First-principles data

PBEsol predicts that tetragonal B2NP [#115] (at p = 4 GPa) has a lowest optical phonon frequency at Γ (imaginary shown as negative) of 399.4 1/cm.